Simulation summary

At the r2SCAN+rVV10 level, Ac5SbSe4 (space group No. 139) (element: F) shows a calculated band gap after filling with fluorine of 0.00 eV.